Calculated properties

crystal  system  method  remark  binding energy (positive if bound) relative to 2 separate atoms of interstitial H 6.1 Å into the orthorhombic HfO2 (Fermi level at mid-gap of orthorhombic HfO2) [eV]
V_O–2H complex near the o-HfO2(100)/a-SiO2 interface  0.7 Å into the orthorhombic HfO2 from interface 1  HSE06 hybrid DFT  one site in one model; a lower state of another sort isn't counted; not checked against measurements  1.16